Calculated properties

| compound | system | method | remark | harmonic Gibbs free energy of adsorption at 10 Pa and 200 °C [eV] | harmonic Gibbs free energy of adsorption at 10 Pa and 300 °C [eV] | harmonic Gibbs free energy of adsorption at 10 Pa and 400 °C [eV] |
|---|---|---|---|---|---|---|
| WO2I surface species on an WSi2(112) slab (tetragonal, Si-terminated) | - | RPBE//rev-vdW-DF2 | the same calculation in rev-vdW-DF2 missed its lab check on binding energies | -2.16 | -1.85 | -1.54 |
| zinc adatom on the (110) surface of molybdenum | - | r²SCAN+rVV10//rev-vdW-DF2 | the same calculation in rev-vdW-DF2 missed its lab check on binding energies | -0.95 | -0.75 | -0.55 |
| Al(N(CH3)2)2(iPr-amd) adsorbed on Al/Ni-terminated NiAl(110) | iPr-amd: N,N'-diisopropylacetamidinate | rev-vdW-DF2 | this method missed its lab check on binding energies | -0.12 | 0.25 | 0.62 |
| C2H2 surface species on a CoSi2(111) slab with silicon termination | - | r²SCAN+rVV10//rev-vdW-DF2 | the same calculation in rev-vdW-DF2 missed its lab check on binding energies | -1.52 | -1.25 | -0.99 |
| HCl surface species on a RuAl(100) slab with aluminum termination | - | r²SCAN+rVV10//rev-vdW-DF2 | the same calculation in rev-vdW-DF2 missed its lab check on binding energies | 0.66 | 0.86 | 1.06 |
| SiCl4 adsorbed on Si-terminated Mo5Si3(110) | - | r²SCAN+rVV10//rev-vdW-DF2 | the same calculation in rev-vdW-DF2 missed its lab check on binding energies | 0.75 | 0.98 | 1.20 |
| AlCl3(ads) on IrAl(110) with Al/Ir termination | - | rev-vdW-DF2 | this method missed its lab check on binding energies | -0.80 | -0.55 | -0.30 |
| Zn(C2H5)F_ads on rhodium (111) | - | rev-vdW-DF2 | this method missed its lab check on binding energies; some starts fell apart, so it may be short-lived | -0.11 | 0.13 | 0.37 |
| AlCl3 adsorbed on Cu(111) | - | rev-vdW-DF2 | this method missed its lab check on binding energies | -0.10 | 0.13 | 0.36 |
| SiO* on the Ni-terminated δ-Ni2Si(100) surface (axes b < a < c) | - | r²SCAN+rVV10//rev-vdW-DF2 | the same calculation in rev-vdW-DF2 missed its lab check on binding energies | -1.70 | -1.45 | -1.21 |
| SiI2 adsorbed on RhSi(011) (MnP type, b < a < c setting) with Si termination | - | RPBE//rev-vdW-DF2 | the same calculation in rev-vdW-DF2 missed its lab check on binding energies; some starts fell apart, so it may be short-lived | -0.58 | -0.31 | -0.04 |
| CF2O_ads on cobalt (0001) | - | rev-vdW-DF2 | this method missed its lab check on binding energies | 0.73 | 0.99 | 1.24 |